TiN (Fm-3m), open step along [11-2] on the Ti-ended (111) surface, unreconstructed, one layer high, from the vicinal (243) surface with terraces 8.9 Å wide, lowest-energy edge termination in PBEsol at midway chemical potentials, whose least coordinated atom is Ti with 3 neighbours, with 1 more N atom per period than the crystal and its terraces would have; r²SCAN+rVV10 on rescaled PBEsol geometries (remark: this method missed its lab check; run without spin, though a magnetic state lies lower; the unreconstructed terrace may be unstable against steps); ledge energy per edge period with μ at the mean of its pure-element bounds: -1103 meV; E_step per unit length (μ midway between the pure-element limits): -212.7 meV/Å; E_step per period (Ti-rich, μ_Ti = μ of pure Ti): 943 meV; E_step per period (N-rich, μ_N = μ of pure N): -3148 meV
Ir (Fm-3m), [001] step on the (110) surface, unreconstructed, one layer high, from the vicinal (430) surface with terraces 9.5 Å wide; RPBE on rescaled PBEsol geometries (remark: the same calculation in r2SCAN+rVV10 missed its lab check; not converged with the slab's thickness or the k-mesh); step formation energy E_step per unit cell along the step: 253 meV; E_step per unit length: 65.1 meV/Å